When CsK2Sc(PO4)2 (P-3m1) is calculated with r²SCAN, the formation energy is -2.79 eV per atom. We ran r²SCAN on TmAcW2N6 (C2/c) and found that its formation energy is -1.27 eV per atom.